Simulation summary

Ti(N(CH3)2)4 adsorbed on Si/Ti-terminated C54-TiSi2(131) (axes a < b < c) / rev-vdW-DF2 (remark: some starts fell apart, so it may be short-lived) / d_min(Ti–Si), adsorbate Ti to surface Si 2.78 Å / shortest Ti-Ti bond length at the adsorbate/surface interface 3.12 Å / d_min(N–Ti), adsorbate N to surface Ti 2.11 Å / d_min(N–Si), adsorbate N to surface Si 1.92 Å / d_min(C–Ti), adsorbate C to surface Ti 2.48 Å / d_min(H–Ti), adsorbate H to surface Ti 2.04 Å